Calculated properties

r2SCAN predicts that SrGa2N2 (space group R-3m) has a net magnetic moment of 0.00 μB per atom. r²SCAN+rVV10 gives TeSeO4 (space group Cc) a net magnetic moment of 0.00 μB per atom. HSE06 predicts that B3O3N (space group R32) has a net magnetic moment of 0.00 μB per atom. r²SCAN+rVV10 predicts that YGe2Si (space group Cmcm) has a net magnetic moment of 0.00 μB per atom. r²SCAN+rVV10 predicts that Mg2Sb3B4F25 (space group P3) has a net magnetic moment of 0.00 μB per atom. r2SCAN gives AlSi3O3N3 (space group Amm2) a net magnetic moment of 0.00 μB per atom. r2SCAN gives GaLuCs2O4 (space group P1) a net magnetic moment of 0.00 μB per atom. PBE0 gives TiGaAcSrO6 (space group P2_1/m) a net magnetic moment of 0.00 μB per atom. r2SCAN gives Cr2B3 (space group Cmcm) a net magnetic moment of 0.00 μB per atom. r²SCAN+U gives MnPtO4 (space group P2/m) (remark: the magnetic order is undecided) a net magnetic moment of 0.52 μB per atom. r²SCANh gives TiHf2O6 (space group Pca2_1) a net magnetic moment of 0.00 μB per atom. HSEsol gives HgGe5Si2SbAs (space group Imm2) a net magnetic moment of 0.00 μB per atom. r²SCAN+rVV10 predicts that GaMgSbSe (space group Pmn2_1) has a net magnetic moment of 0.00 μB per atom. r²SCAN+rVV10 predicts that wurtzite gallium(III) antimonide has a net magnetic moment of 0.00 μB per atom. r²SCAN+rVV10 predicts that Ga2CdGeN4 (space group Pmn2_1) has a net magnetic moment of 0.00 μB per atom. r2SCAN predicts that Hf2Zr2CuAu (space group P4/mmm) has a net magnetic moment of 0.00 μB per atom. r²SCAN+U+rVV10 gives TaFeCa2O6 (space group R3) a net magnetic moment of 0.00 μB per atom. r2SCAN predicts that CaLa3Rh4O14 (space group R-3m) (remark: the magnetic order is undecided) has a net magnetic moment of 0.23 μB per atom. r2SCAN gives Mg5SnO4(BO3)2 (space group P2/m) a net magnetic moment of 0.00 μB per atom. r²SCAN+rVV10 gives ZrSnS (space group P4/nmm) a net magnetic moment of 0.00 μB per atom. vdW-DF-cx predicts that Na5Ca2LaN2 (space group Cm) has a net magnetic moment of 0.00 μB per atom. r²SCAN+U predicts that V2TiMgO8 (space group P-1) has a net magnetic moment of 0.00 μB per atom. r2SCAN gives B22P3SeS3 (space group P-3m1) a net magnetic moment of 0.00 μB per atom. r2SCAN predicts that Os3B (space group R-3c) has a net magnetic moment of 0.00 μB per atom.